First-principles data

When C13H16O [Cc] is calculated with HSE, the calculated smallest valence-to-conduction band separation at the same k-point is 5.26 eV and the calculated electronic band gap E_g with SOC included is 5.02 eV.
When CrMgO₆Si₂ [C2/c] is calculated with HSE, the calculated smallest valence-to-conduction band separation at the same k-point is 3.68 eV.